DFT results

| Formula | Case | Method | Remark | IIR per cell (E ⊥ surface) [km/mol] |
|---|---|---|---|---|
| α-cristobalite SiO₂(101) with a single-silanol density of 4.9 nm⁻² | band of the O-H stretch of OH bonded to Sn (3 modes per cell) at the reacting site before the step Sn-O-H* + HfCl4 → Sn-O-HfCl3* + HCl (earlier: SnCl4 binds at O-H and loses Cl as HCl, then H2O replaces the grafted group's Cl with OH, releasing HCl (three times)), supercell cross-section 1.6 nm² | rev-vdW-DF2 | not checked against measurements | 56 |